Calculated properties

crystal  space group  functional  calculated energy gap [eV]
monoclinic Pb₂Cd(BO₃)₂  No. 12  HSE06  3.59
C10H18O5  C2  HSE06  6.71
orthorhombic CaHfO₃  No. 63  HSE06  5.66
tetragonal TlMnBr₂F  No. 123  HSE06  2.80
tetragonal K₄Ni₃F₁₀  No. 139  HSE06  6.23
rhombohedral La₂SeCl₂  No. 166  r²SCAN+rVV10  0.00
monoclinic Na₃PaF₇  No. 8  HSE06  2.97
hexagonal Cs₃Ru₂Cl₉  No. 194  HSE06  1.82
monoclinic K₂CaCu₂Br₆  No. 12  HSE06  3.66
triclinic C₁₃H₁₀Cl₂O₃S  No. 2  HSE06  4.68
trigonal U₂N₂Se  No. 164  HSE06  1.10
orthorhombic CuSe₂O₅  No. 60  HSE06  3.04
orthorhombic NaI·H₂O  No. 51  HSE06  4.75
NbOCl2  C2  r²SCAN+rVV10  1.10
triclinic Rb₄TiO₄  No. 2  HSE06  4.31
tetragonal MnTh₂N₄  No. 139  HSE06  0.56